{"formula": "hexagonal HfMoP", "sg": "P-62m, no. 189", "xc": "r²SCAN", "density [g/cm³]": 10.83, "energy above competing phases [meV/atom]": -76, "cohesive energy [eV/atom]": 6.16, "states at Fermi level [per eV per atom]": 0.33}
{"formula": "monoclinic Mg2S3Zn", "sg": "Cc, no. 9", "xc": "r²SCAN+rVV10", "density [g/cm³]": 2.72, "energy above competing phases [meV/atom]": 48, "cohesive energy [eV/atom]": 3.82}
{"formula": "hexagonal Al2Ge2Na", "sg": "P6_3/mmc, no. 194", "xc": "r²SCAN", "density [g/cm³]": 3.42, "energy above competing phases [meV/atom]": 30, "cohesive energy [eV/atom]": 3.33, "states at Fermi level [per eV per atom]": 0.34}
{"formula": "rhombohedral As2C3Ti5", "sg": "R-3m, no. 166", "xc": "r²SCAN", "density [g/cm³]": 5.60, "energy above competing phases [meV/atom]": 6, "cohesive energy [eV/atom]": 6.21, "states at Fermi level [per eV per atom]": 0.60}
{"formula": "chalcopyrite-type LiN2P", "xc": "r²SCAN", "density [g/cm³]": 2.93, "energy above competing phases [meV/atom]": -210}
{"formula": "tetragonal CaGeTe2", "sg": "P4/mmm, no. 123", "xc": "r²SCAN", "density [g/cm³]": 5.12, "cohesive energy [eV/atom]": 3.53}
{"formula": "orthorhombic Cd4OS3", "sg": "Pmn2_1, no. 31", "xc": "r²SCAN", "density [g/cm³]": 5.13, "energy above competing phases [meV/atom]": 37, "cohesive energy [eV/atom]": 2.88}
{"formula": "Mg5O2(AsO4)2", "sg": "P-1", "xc": "r²SCAN+U", "density [g/cm³]": 3.57, "energy above competing phases [meV/atom]": 91}
{"formula": "mullite-type Al5BO9", "observed": "density 2.92 g/cm³ (ceramic, 99% dense)", "xc": "r²SCAN", "density [g/cm³]": 2.94, "energy above competing phases [meV/atom]": -2, "cohesive energy [eV/atom]": 6.51}
{"formula": "monoclinic AsSbSnZn", "sg": "Cc, no. 9", "xc": "r²SCAN+rVV10", "density [g/cm³]": 5.67, "energy above competing phases [meV/atom]": 12, "cohesive energy [eV/atom]": 2.91}
{"formula": "tetragonal As4CdGe2Zn", "sg": "I-4, no. 82", "xc": "r²SCAN+rVV10", "density [g/cm³]": 5.48, "energy above competing phases [meV/atom]": 10, "cohesive energy [eV/atom]": 3.09}
{"formula": "monoclinic In2Mg3S6", "sg": "C2/m, no. 12", "xc": "r²SCAN", "density [g/cm³]": 3.70, "energy above competing phases [meV/atom]": 68, "cohesive energy [eV/atom]": 3.72}
{"formula": "orthorhombic La3Li4Sb4", "sg": "Immm, no. 71", "xc": "r²SCAN+rVV10", "density [g/cm³]": 5.53, "energy above competing phases [meV/atom]": 40, "cohesive energy [eV/atom]": 3.86, "states at Fermi level [per eV per atom]": 0.30}
{"formula": "orthorhombic Al2N4Sr3", "sg": "Pnna, no. 52", "observed": "Al2N4Sr3 (orthorhombic): density 4.38 g/cm³ (single crystal, calculated from lattice parameters)", "xc": "r²SCAN", "density [g/cm³]": 4.39, "energy above competing phases [meV/atom]": -31, "cohesive energy [eV/atom]": 4.74}
{"formula": "monoclinic CFe2Si2Y2", "sg": "C2/m, no. 12", "xc": "GGA-PBEsol", "density [g/cm³]": 5.68, "energy above competing phases [meV/atom]": -79, "states at Fermi level [per eV per atom]": 0.46}
{"formula": "orthorhombic AuCaCd", "sg": "Pnma, no. 62", "xc": "r²SCAN", "density [g/cm³]": 8.25, "energy above competing phases [meV/atom]": -37, "cohesive energy [eV/atom]": 2.86, "states at Fermi level [per eV per atom]": 0.41}